Calculated properties

[optB88-vdW//rev-vdW-DF2] Ti(N(CH3)2)3Cp adsorbed on Si-terminated C54-TiSi2(111) precovered with 3.3 N(CH3)2 per nm², 1.82 nm² cell (remark: the same calculation in rev-vdW-DF2 missed its lab check on clean surfaces; it binds differently on the clean surface): coverage-induced change in adsorption energy from the clean surface (positive if weaker) = 0.42 eV
[optB88-vdW//rev-vdW-DF2] NbBr5 adsorbed on Si-terminated NbSi2(10-12) precovered with 3.3 N(CH3)2 per nm², 1.53 nm² cell (remark: the same calculation in rev-vdW-DF2 missed its lab check on clean surfaces; the layer rearranges into a higher form than its reference, and a lower one may exist; it may split as it lands; an adsorbed state may be short-lived; the search may have missed a lower arrangement of the layer): coverage-induced change in adsorption energy from the clean surface (positive if weaker) = 1.15 eV